Calculated properties

| Formula | Space group | System | Functional | Remark | Result |
|---|---|---|---|---|---|
| VZrCN | No. 123 | - | revTPSS | doubtful | electronic density of states near the Fermi level (within about 0.2 eV) 0.603 states/eV per atom; average electron speed at the Fermi level 4.453 10⁵ m/s |
| ScPd3 | No. 221 | constrained to the LaPd3 lattice | revPBE | doubtful | electronic density of states near the Fermi level (within about 0.2 eV) 0.603 states/eV per atom |